{"compound": "Mo3Al", "space_group": "Pm-3n", "system": "P trapped at a vacancy of Mo, P next to 11 Mo and 1 Al, one Al atom moved from its own site to a site of Mo", "method": "r²SCAN+rVV10 on rescaled r²SCAN geometries", "remark": "not checked against measurements", "binding energy of interstitial phosphorus to the vacancy excluding ZPE (positive for attraction) [eV]": 7.03, "energy released when the vacancy captures an interstitial P atom (positive if exothermic, with r²SCAN zero-point correction) [eV]": 7.06}
{"compound": "Al1 N2 Ti1", "space_group": "I4₁/amd", "system": "V_Al–P complex, P coordinated to 3 N, one Ti atom shifted from its own site onto the Al sublattice", "method": "DFT (r2SCAN)", "remark": "not checked against measurements; the small cell strains the interstitial, raising its energy; the lone vacancy reconstructs, with one Ti atom moved from its own site to a site of Al", "binding energy of interstitial phosphorus to the vacancy excluding ZPE (positive for attraction) [eV]": 3.61, "binding energy Eb between the vacancy and the P interstitial (zero-point vibrations included, positive if binding is favourable) [eV]": 3.63}
{"compound": "Mo3 Si1", "space_group": "Pm-3n", "system": "V_Mo–P complex, phosphorus with 6 Mo and 3 Si in its coordination shell", "method": "r²SCAN+rVV10 on rescaled r²SCAN geometries", "remark": "not checked against measurements", "binding energy of interstitial phosphorus to the vacancy excluding ZPE (positive for attraction) [eV]": 6.46, "energy released when the vacancy captures an interstitial P atom (positive if exothermic, with r²SCAN zero-point correction) [eV]": 6.49}
{"compound": "TiAl3", "space_group": "I4/mmm", "system": "P trapped at a vacancy of Al, the lowest of the inequivalent Al sites, P next to 4 Ti and 8 Al", "method": "DFT (r2SCAN)", "remark": "not checked against measurements", "binding energy of interstitial phosphorus to the vacancy excluding ZPE (positive for attraction) [eV]": 4.45, "binding energy Eb between the vacancy and the P interstitial (zero-point vibrations included, positive if binding is favourable) [eV]": 4.46}